In$_{3}$C$_{5}$F$_{5}$ [P1] | r²SCAN+rVV10 | formation energy from the elements -1.43 eV per atom
ZrTiVMn3 [P4mm] | r2SCAN | incompressibility 75 GPa
Sc$_{4}$GaN$_{5}$ [I4/m] | r2SCAN | V/N 11.0 Å3/atom
InGe$_{2}$ [Cmcm] | r2SCAN | formation energy from the elements 0.02 eV per atom
Ba$_{2}$CoO$_{4}$ [P2$_{1}$/c] | r²SCAN+U | ρ$_{calc}$ 5.56 g/cc | decomposition energy (negative if stable) -19 meV atom⁻¹
Hf6O12(O2) [P-1] | r²SCAN+rVV10 | V/N 11.9 Å3/atom
Ca$_{2}$Y$_{2}$O$_{5}$ [Pbam] | r2SCAN | magnetization M 0.00 Bohr magnetons per atom
FeNi2Bi [C2/m] | r²SCAN+rVV10 | maximum atomic magnetic moment μ$_{max}$ 3.17 Bohr magnetons | magnetization 0.74 T | absolute DOS spin polarization at E$_{F}$ 41 % | energy change from FM to the most stable non-FM ordering 16 meV per magnetic atom
ScGaTe$_{2}$Se [Pnma] | r²SCAN+rVV10 | V/N 28.7 Å3/atom
Ru$_{2}$WO$_{6}$ [P4$_{2}$/mnm] | HSE06 | theoretical minimum direct band gap 1.06 eV | ρ$_{calc}$ 8.30 g/cc | decomposition energy (negative if stable) 27 meV atom⁻¹
LiMnTiO$_{4}$ [P3$_{1}$21] | r²SCAN+U | magnetization M 0.00 Bohr magnetons per atom
gamma-lithium iron(III) oxide | r²SCAN+U | maximum atomic magnetic moment μ$_{max}$ 3.96 Bohr magnetons | magnetization 0.00 T | energy change from FM to the most stable non-FM ordering -176 meV per magnetic atom; vs expt.: ordered moment 4.5 μB (tetragonal, for Fe, 77 K)